Simulation summary

| crystal | space group | system | method | exfoliation energy at the HSE06+MBD-FI level [meV Å⁻²] |
|---|---|---|---|---|
| InSbSe | Pm, no. 6 | scheme: MBD-FI, parts: layers | HSE06+MBD-FI (on r²SCAN+rVV10's structures) | 13.3 |
| CrSiSe3 | R-3 | scheme: MBD-FI, parts: layers | HSE06+MBD-FI (on r²SCAN+rVV10's structures) | 15.6 |